Simulation summary

vacancy-compensated Ba-doped Pca2₁ HfO2, Ba on 3.12% of cation sites and vacancies on 1.56% of O sites, (111) film, -1% biaxial strain, one Hf31BaO63 SQS by r2SCAN (remark: not checked against measurements) -> lattice constant a 5.244 Å, lattice constant b 5.015 Å, lattice constant c 5.067 Å
anatase TiO2 with magnesium replacing 1 of the titanium atoms and 1 magnesium interstitial in every 16 formula units, zero-stress geometry, most favorable configuration found, SG Pmm2, directions from the ideal anatase cell, a ≤ b by r2SCAN+rVV10 (remark: not checked against measurements) -> lattice constant a 3.808 Å, lattice constant b 3.834 Å, lattice constant c 9.429 Å, volume per formula unit 34.42 Å³
Al-substituted rutile TiO2 (16-f.u. supercell, 2 Al_Ti, 1 oxygen vacancy), lowest arrangement found, (100) film at -1% biaxial strain, space group Cm, the ideal rutile cell's axes by PBEsol (remark: not checked against measurements; the rutile cell can't hold a distortion that may lower it) -> lattice constant a 4.634 Å, lattice constant b 4.534 Å, lattice constant c 2.904 Å, volume per formula unit 30.50 Å³, largest deviation of a cell angle from 90° 1.1 degrees
polar orthorhombic (Pca21) ZrO2 with La on 6.25% of the cation sites and compensating vacancies on 1.56% of the O sites, with the dopants filling adjacent cation planes in turn, normal to the polar phase's c axis, stress-free, Zr30La2O63 cell by PBEsol (remark: not checked against measurements) -> lattice constant a 5.268 Å, lattice constant b 5.092 Å, lattice constant c 5.112 Å
wz-AlN:Ca,Ge with 8.33% Ca and 8.33% Ge as percentages of all cation sites, zero stress, one Al40Ca4Ge4N48 special quasirandom structure (SQS) by r2SCAN+rVV10 (remark: not checked against measurements) -> lattice constant a 3.157 Å, lattice constant c 5.060 Å
zinc blende AlN with Mg on 8.33% of the cation sites and Ti on 8.33% of the cation sites, stress-free, one quasi-random Al40Mg4Ti4N48 cell by r2SCAN+rVV10 (remark: not checked against measurements) -> lattice constant a 4.410 Å
vacancy-compensated Ga-doped Pca2₁ ZrO2, Ga on 6.25% of cation sites and vacancies on 1.56% of O sites, (001) film, -1% biaxial strain, one Zr30Ga2O63 SQS by r2SCAN+rVV10 (remark: not checked against measurements) -> lattice constant a 5.208 Å, lattice constant b 5.000 Å, lattice constant c 5.109 Å
a (001) superlattice of rutile TiO2 and SnO2, 1 and 1 cation planes in turn, stress-free, space group Cmm2, the ideal rutile cell's axes a ≤ b by PBEsol (remark: not checked against measurements) -> lattice constant a 4.696 Å, lattice constant b 4.696 Å, lattice constant c 3.077 Å, volume per formula unit 33.93 Å³, largest deviation of a cell angle from 90° 0.5 degrees
polar o-phase of ZrO2 (Pca2₁), film orientation (011), biaxial strain ε = +3% by r2SCAN (remark: not checked against measurements) -> lattice constant a 5.445 Å, lattice constant b 5.088 Å, lattice constant c 5.131 Å
Ruddlesden-Popper Ba2ZrO4, (001) film at 0% biaxial strain, space group P42/ncm, the ideal Ruddlesden-Popper cell's axes a ≤ b by PBEsol (remark: not checked against measurements; functionals give different space groups) -> lattice constant a 4.175 Å, lattice constant b 4.175 Å, lattice constant c 13.321 Å, volume per formula unit 116.10 Å³, mean bond angle at the anions that join octahedra 177.5 degrees
ZrO2:(Gd,F) in the polar Pca2₁ phase, 3.12% cation-site Gd and 1.56% anion-site F, zero stress, one Zr31GdO63F special quasirandom structure (SQS) by r2SCAN (remark: not checked against measurements) -> lattice constant a 5.297 Å, lattice constant b 5.084 Å, lattice constant c 5.113 Å
Ge-doped Pca21 ZrO2, 12.5% of cation sites, with (100)-layered dopants occupying adjacent cation planes in sequence, supercell of Zr28Ge4O64, σ_ij = 0 for all components by PBEsol (remark: not checked against measurements) -> lattice constant a 5.233 Å, lattice constant b 5.027 Å, lattice constant c 5.068 Å